Calculated properties

With EAM (force field), we obtain for orthorhombic Cu5Mo (Cmmm) (remark: doubtful: it relaxed to a cell whose proportions differ from the given one's by over 8%) a lowest optical phonon at the zone centre (negative if imaginary) of 39.99 cm⁻¹.

Calculations on hexagonal RhMn2N (P-6m2) with SevenNet-0 (machine-learned potential) yield a lowest optical phonon at the zone centre (negative if imaginary) of 86.46 cm⁻¹.

With PET-OMat-S (machine-learned potential), we obtain for trigonal NbSiC2 (P3m1) a lowest optical phonon at the zone centre (negative if imaginary) of 22.94 cm⁻¹.

Calculations on tetragonal Pt9MnTa2 (P4/mmm) with DFT-PBEsol yield a lowest optical phonon at the zone centre (negative if imaginary) of 64.01 cm⁻¹.

With PET-MAD-S 1.6 (machine-learned potential), we obtain for tetragonal InRuTiSc (P4mm) a lowest optical phonon at the zone centre (negative if imaginary) of 93.16 cm⁻¹.

With MACE-MPA-0 (machine-learned potential), we obtain for tetragonal NbTaAg6S8 (P-4m2) a lowest optical phonon at the zone centre (negative if imaginary) of 20.48 cm⁻¹.

With MACE-MPA-0 (machine-learned potential), we obtain for hexagonal ZnHgSSe (P6_3mc) a lowest optical phonon at the zone centre (negative if imaginary) of 22.05 cm⁻¹.

Calculations on tetragonal Cd5ZrSc4 (P4/mmm) with DFT-PBEsol yield a lowest optical phonon at the zone centre (negative if imaginary) of 56.28 cm⁻¹.

Calculations on PbNi2Br6 (P-31m) with DFT (LDA) yield a lowest optical phonon at the zone centre (negative if imaginary) of 18.74 cm⁻¹.

With PET-OMat-S (machine-learned potential), we obtain for CsAgS3 (C2/c) a lowest optical phonon at the zone centre (negative if imaginary) of 31.34 cm⁻¹.

Calculations on hexagonal MnCuS2 (P6_3/mmc) with MACE-MPA-0 (machine-learned potential) yield a lowest optical phonon at the zone centre (negative if imaginary) of 41.42 cm⁻¹.

Calculations on TlInBiH (P3m1) with DFT (LDA) yield a lowest optical phonon at the zone centre (negative if imaginary) of 45.06 cm⁻¹.

With MACE-MPA-0 (machine-learned potential), we obtain for monoclinic Sn3ZnMg2O6 (Cm) a lowest optical phonon at the zone centre (negative if imaginary) of 83.62 cm⁻¹.

Calculations on LaPdAs (P-6m2) with PET-MAD-S 1.6 (machine-learned potential) yield a lowest optical phonon at the zone centre (negative if imaginary) of 66.93 cm⁻¹.

With DFT-PBEsol, we obtain for cubic RhMnTe (F-43m) a lowest optical phonon at the zone centre (negative if imaginary) of 170.2 cm⁻¹.

Calculations on rhombohedral CuInS2 (R-3m) with MACE-MPA-0+D3(BJ) (machine-learned potential) yield a lowest optical phonon at the zone centre (negative if imaginary) of 75.10 cm⁻¹.